AlVO3 (space group P2_1/m), (1 0 0) face, 4.9 Å slab | r²SCAN+D3(BJ) (remark: not the ground state) | largest atomic spin magnetic moment 1.440 μ_B
NiY2F8 (space group C2/m), (1 1 0) face, 16.5 Å slab | DFT-r2SCAN | largest atomic spin magnetic moment 1.753 μ_B
Zn4Cr, (110) film, approximately 13 Å thick, {210} in cubic notation, with silver replacing the outermost zinc | DFT-PBEsol (remark: doubtful: the result may have an error that comes from the set-up or the analysis) | largest atomic spin magnetic moment 3.439 μ_B
OsLaRa2O6 (space group Fm-3m) | HSEsol (remark: not the ground state) | largest atomic spin magnetic moment 1.684 μ_B
Mn2PbI6 (space group C2/m) | BEEF-vdW | largest atomic spin magnetic moment 4.400 μ_B
nickel selenite (space group Pnma), (1 0 0) face, 5.8 Å slab | DFT-r2SCAN (remark: not the ground state) | largest atomic spin magnetic moment 1.665 μ_B
VHf4S8Se2 (space group Cm), sheet, 2-layer slab | HSE06+D3(BJ) | largest atomic spin magnetic moment 1.123 μ_B
β-yttrium pyrosilicate (space group C2/m), substitutional hafnium impurity at the yttrium site (Hf_Y), sublattice concentration 1/6 | DFT-r2SCAN (remark: doubtful: differences from other cells or methods may come from unequal k-meshes, smearings or other settings) | largest atomic spin magnetic moment 0.332 μ_B
barium iron tantalate (space group Fm-3m) | MS-B86bl (remark: not the ground state) | largest atomic spin magnetic moment 4.112 μ_B
Al2Co2Ti (space group I4/mmm) | DFT-PBEsol | largest atomic spin magnetic moment 1.314 μ_B
Ni4Co5Ir (space group P3m1), substitutional palladium impurity at the nickel site (Pd_Ni) (site 2 of 4), doped with 8.33% palladium | DFT-PBEsol | largest atomic spin magnetic moment 1.722 μ_B
CoNi3Cu2 (space group P4mm), (110) surface, 5.2 Å film | DFT-HSE06 (remark: doubtful: the cells may be in different spin or electronic states, so their differences needn't come from the stated change) | largest atomic spin magnetic moment 1.920 μ_B
Al2Fe (space group Fd-3m), substitutional tin impurity at the aluminum site (Sn_Al) (14-fold site), sublattice concentration 1/16 | DFT-PBEsol (remark: doubtful) | largest atomic spin magnetic moment 0.499 μ_B
MoMg3N4 (space group C2/m), neutral nitrogen monovacancy (V_N) (site 2 of 3), 48 atoms per supercell | DD-r²SCANH (remark: doubtful: differences from other cells or methods may come from unequal k-meshes, smearings or other settings) | largest atomic spin magnetic moment 0.545 μ_B
Ta2MnF12 (space group P-1), sheet, 1 monolayer | SOGGA | largest atomic spin magnetic moment 4.563 μ_B
V4CaO10 (space group Pm), substitutional zirconium impurity at the vanadium site (Zr_V) (site 1 of 4), sublattice concentration 1/8 | HSE12s | largest atomic spin magnetic moment 0.792 μ_B